| Formula | System | Method | Result |
|---|---|---|---|
| single Pd atom on suspended monolayer h-BN with a six-atom nanopore (one ring missing) | where it lands | r²SCAN+rVV10 | Q_B(Pd) 0.00 e; Hirshfeld spin population of Pd, N↑ − N↓ 0.00 μB; total magnetisation 0 μB; shortest Pd-B distance 1.94 angstrom |
| Pd adatom on free-standing 1H-MoSe₂ monolayer with a MoSe_6 vacancy, one Mo removed with all six nearest Se | where it lands | r²SCAN+rVV10 | Q_B(Pd) -0.42 e; Hirshfeld spin population of Pd, N↑ − N↓ 0.00 μB; total magnetisation 0 μB; shortest Pd-Se distance 2.44 angstrom; shortest Pd-Mo distance 2.51 angstrom |